First-principles data

PET-MAD-S 1.6 (machine-learned potential) gives a N_Se center (next to 3 Pt) in Pt1 Se4 Sn1 (space group P-3m1) (1 in 16) (remark: doubtful: it includes the strain energy of another functional's geometry) an energy of substitution of 3.87 eV.
r2SCAN gives a Cu_Zn center (site 5 of 5) in Mg1 O6 Zn5 (space group Cm) (1 in 15) an energy of substitution of 2.60 eV.
optB88-vdW gives a Zn_In center in Ga1 In1 Te2 (space group R-3m) (1 in 7) (remark: doubtful: it includes the strain energy of another functional's geometry) an energy of substitution of 0.20 eV.
SevenNet-l3i5+D3(BJ) (machine-learned potential) gives a Hf_Ge center (site 2 of 2) in Ge3 O8 Zr1 (space group Immm) (1 in 6) an energy of substitution of -5.42 eV.
MACE-MPA-0+D3(BJ) (machine-learned potential) predicts that a Hg-for-Sc substitution (6-fold site) in GaO₃Sc (space group Cm) (1 of 6 replaced) has an energy of substitution of 8.22 eV.
WC predicts that Ga substituting for Si (next to 1 Si and 3 Sn) in SiSn (space group P3m1) (1 in 12) (remark: doubtful: it includes the strain energy of another functional's geometry) has an energy of substitution of -0.12 eV.
r2SCAN predicts that an Al_Zn center in Mg3 S4 Zn1 (space group Pm-3m) (1 in 4) (remark: doubtful: it includes the strain energy of another functional's geometry) has an energy of substitution of -0.62 eV.
PBE gives an O_B center in hexagonal VB2 (1 in 16) (remark: doubtful: it includes the strain energy of another functional's geometry) an energy of substitution of 2.24 eV.
r2SCAN gives a Zn_Ga center in Ga1 In1 Se3 (space group R32) (1 in 6) an energy of substitution of 0.71 eV.
LDA predicts that a S_N center (site 2 of 2) in β-Si3N4 (1 in 16) (remark: doubtful: it includes the strain energy of another functional's geometry) has an energy of substitution of 5.42 eV.
MACE-MPA-0 (machine-learned potential) gives a Zr_Ti center in Al4 Cu1 Ti1 (space group P4/nmm) (1 in 4) an energy of substitution of -0.30 eV.
PET-OMat-S (machine-learned potential) gives a Pd_Pt center in Cl4 Pt1 Rb2 (space group P4/mmm) (1 in 4) an energy of substitution of -0.30 eV.
PBEsol predicts that an O_N center (site 6 of 6) in Al1 In2 N3 (space group P3m1) (1 in 18) (remark: doubtful) has an energy of substitution of -1.73 eV.
MACE-MPA-0 (machine-learned potential) predicts that a Sc_Hf center in D023 HfAl3 (1 in 10) has an energy of substitution of -0.16 eV.
PBEsol gives In substituting for Ge in WMoGeSi3 (space group P4mm) (1 in 4) an energy of substitution of 1.53 eV.
r2SCAN gives a Ga_Si center (site 1 of 5) in Ge1 Si14 Sn1 (space group P-42m) (1 in 28) (remark: doubtful: it includes the strain energy of another functional's geometry) an energy of substitution of 0.54 eV.
r2SCAN gives a Te_P center in Al4 As2 P1 Sb1 (space group P-42m) (1 in 4) an energy of substitution of 1.25 eV.
MACE-MPA-0 (machine-learned potential) predicts that Ga substituting for C in CaCN2 (space group R-3m) (1 in 8) has an energy of substitution of 3.51 eV.
PBE+D3(BJ) gives I substituting for Te in BiSbSe2Te (space group R3m) (1 in 7) an energy of substitution of 0.05 eV.
r2SCAN predicts that a Sb_Ge center (4-fold site) in γ-Ge3N4 (space group Fd-3m) (1 in 12) (remark: doubtful: it includes the strain energy of another functional's geometry) has an energy of substitution of 3.09 eV.
PET-OMat-S (machine-learned potential) predicts that a vanadium-for-Mo substitution in Mo1 S4 Ta1 (space group P-6m2) (1 in 4) (remark: doubtful: it includes the strain energy of another functional's geometry) has an energy of substitution of -0.08 eV.
MACE-MPA-0 (machine-learned potential) predicts that an In_Ge center in half-Heusler TiPtGe (1 in 8) has an energy of substitution of 0.80 eV.
PBEsol gives a Ge_Si center in β-Y2Si2O7 (1 in 6) an energy of substitution of 3.62 eV.
r²SCAN+rVV10 predicts that a Ge_Si center in Ag2 O4 Si1 Zn1 (space group Pc) (1 in 4) (remark: doubtful: it includes the strain energy of another functional's geometry) has an energy of substitution of 3.76 eV.